Computed values

| formula | space group | system | functional | result |
|---|---|---|---|---|
| Cd2 Cs4 Ge1 Si1 Te8 | #9 | - | hybrid DFT (HSE06) | theoretical smallest direct gap 1.33 eV |
| (011) Fe3 Gd2 Ni7 surface | #65 | - | DFT (r2SCAN) | specific surface energy 2.1 J m⁻² |
| Bi1 Mn1 O4 Pb1 | #114 | - | r²SCAN+U | maximum on-site magnetic moment 3.37 μ_B; magnetisation μ_0M 0.00 T; E(lowest non-FM order) − E(FM) -1 meV per magnetic atom |
| (114) O7 Pb1 Ti3 surface | #119 | - | DFT (r2SCAN) | specific surface energy 0.8 J m⁻² |
| (110) Re2 Ta2 Ti1 surface | #139 | - | DFT-PBEsol | work function φ 4.7 eV |
| Ca1 F8 In3 | #221 | - | r²SCAN+rVV10 | total magnetic moment per atom 0.0 μB per atom |
| As1 In4 Te3 | #221 | - | DFT (r2SCAN) | heat of formation -0.3 eV atom⁻¹ |
| Ge1 Mg1 P2 | #115 | - | DFT (r2SCAN) | total magnetic moment per atom 0.0 μB per atom |
| Al1 Co1 Fe1 Ti1 | #216 | - | DFT (r2SCAN) | total magnetic moment per atom 0.0 μB per atom |
| H5 P2 Pd12 | #99 | spin-orbit: if heavy | DFT (r2SCAN) | Allen-Dynes logarithmic average frequency ω_ln (r2SCAN, any SOC correction included) 16.4 meV; clean-limit λ_L (r2SCAN, SOC-corrected where applicable) 60 nm; clean-limit coherence length (r2SCAN, with any SOC correction) 27 nm; r2SCAN Fermi-surface spread of the superconducting gap Δ_k, including any spin-orbit correction 122 %; electron–phonon coupling constant times mean square phonon energy (r2SCAN, including any spin–orbit correction) 850 meV² |
| Cu1 Os3 Pt1 | #164 | - | DFT (r2SCAN) | theoretical density 19.84 g/cm³; cohesive energy 6.77 eV atom⁻¹; total density of states (TDOS) at E_F 0.56 per eV per atom |
| Au1 O2 Sc1 | #166 | - | DFT (r2SCAN) | direction-averaged CLTE at room temperature (full QHA with r2SCAN) 5.8 10⁻⁶/K; absolute ratio of negative- to positive-Grüneisen mode contributions to thermal expansion at room temperature, calculated with r²SCAN 12 %; phonon thermal conductivity divided by linear expansion coefficient at room temperature from r2SCAN 3.15 MW/m |